HfNi8 (I4/mmm) by r²SCAN -> D(E) averaged from about 0.2 eV below to about 0.2 eV above EF 0.958 states/eV per atom, spin polarization near EF -66.47 %, maximum site-projected spin moment 0.496 Bohr magnetons
Fe2Ir5Ni2 (1 0 0) surface (C2/m), d_slab = 10.5 Å by GGA-PBEsol (remark: not the ground state) -> D(E) averaged from about 0.2 eV below to about 0.2 eV above EF 1.506 states/eV per atom, spin polarization near EF -0.34 %, maximum site-projected spin moment 2.820 Bohr magnetons
Pt4Cu5 (I4/mmm) by r²SCAN+SOC -> D(E) averaged from about 0.2 eV below to about 0.2 eV above EF 0.671 states/eV per atom
MgB2, (10-11) thin film, roughly 11 Å in thickness, outermost Mg sites occupied by Al by GGA-PBEsol -> D(E) averaged from about 0.2 eV below to about 0.2 eV above EF 0.245 states/eV per atom